First-principles data

With AM05, we obtain for orthorhombic TiZrGeSi$_{3}$ in C222$_{1}$ a density of states within about 0.4 eV of the Fermi energy of 0.382 states/eV per atom. Calculations on the hexagonal La-Rh-In compound LaRhIn(10$\bar{1}$0) surface in P$\bar{6}$2m (13.1 Å film) with MS0 yield a density of states within about 0.2 eV of the Fermi energy of 0.681 states/eV per atom. With OFR2, we obtain for Hf on the Ti site (Hf$_{Ti}$) (14-fold site) in tetragonal Ti-Ru-Al compound Ti$_{4}$Ru$_{5}$Al in P4/mmm (12.5% Hf) a density of states within about 0.4 eV of the Fermi energy of 0.299 states/eV per atom. With rVV10, we obtain for a nanosheet of MnC2O6 in R-3 (2-layer-thick film) an E$_{vac}$ − E$_{VBM}$ of 7.76 eV. Calculations on Se substituting for P (4-fold site) in Sr3Ag2Zn2P4 in P-3m1 (1 in 16) with HSE06 yield a density of states within about 0.4 eV of the Fermi energy of 0.107 states/eV per atom. With r2SCAN, we obtain for the tetragonal Fe-Rh-Al compound FeRhAl$_{2}$(110) surface in P4/mmm (8.2 Å film) an E$_{vac}$ − E$_{F}$ of 4.62 eV. With HSE03+SOC, we obtain for the tetragonal indium tin sulfide In$_{2}$SnS(110) surface in I$\bar{4}$2d (8.8 Å film) an E$_{vac}$ − E$_{VBM}$ of 4.77 eV. With HSE06, we obtain for Sc on the Ta site (Sc$_{Ta}$) in rock-salt TaC (1 in 27) a ΔE$_{sub}$ of -1.09 eV. With r2SCAN, we obtain for tetragonal Nb-Cu compound Nb$_{2}$Cu in P4/nmm a density of states within about 0.2 eV of the Fermi energy of 0.713 states/eV per atom. With PBEsol, we obtain for rhombohedral Sr-Ca-Mg-In compound SrCa$_{3}$MgIn$_{3}$ in R3m a density of states within about 0.4 eV of the Fermi energy of 0.545 states/eV per atom, a polycrystalline shear modulus in the Voigt-Reuss-Hill approximation of 20.81 GPa, a modulus of elasticity (Hill average) of 51.83 GPa, a maximum phonon frequency at Γ (simulation cell) of 193.9 1/cm, a mixing energy relative to Sr$_{4}$MgIn$_{3}$ and Ca$_{4}$MgIn$_{3}$ in the R$\bar{3}$m structure of 5.331 meV/atom and a Poisson's ratio ν$_{H}$ in the Hill approximation of 0.245. With HSE06, we obtain for the (001) surface of BiAsS3 in Pnma (13.0 Å film) a surface energy of 0.11 J/m². Calculations on a neutral Ga vacancy (site 6 of 6) in InGa6P7 in R3m (42-atom cell, from the pure elements) with BLYP+D3(BJ) (remark: doubtful: it includes the strain energy of another functional's geometry) yield a formation enthalpy of 4.34 eV. Calculations on a neutral Ga antisite on the Pd site (Ga$_{Pd}$) in hexagonal Sr-Pd-Ga compound Sr$_{2}$PdGa$_{3}$ in P$\bar{6}$m2 (24-atom cell) with r2SCAN yield a density of states within about 0.4 eV of the Fermi energy of 0.539 states/eV per atom. With HSE06, we obtain for the (001) surface of VTaO4 in P21/c (5.0 Å film) a calculated band gap of 2.59 eV. Calculations on Pb on the Ag site (Pb$_{Ag}$) (next to 8 Ag, 3 Mg and 1 Y) in monoclinic Mg-Y-Ag compound MgYAg$_{6}$ in C2/m (16.7% Pb) with r2SCAN-L yield a density of states within about 0.4 eV of the Fermi energy of 0.358 states/eV per atom. With AM05+U, we obtain for Ni on the Ge site (Ni$_{Ge}$) in scheelite ZrGeO$_{4}$ (1 in 4) a net spin magnetization integrated over the cell of 3.965 μB and a largest on-site spin moment of 2.073 μB.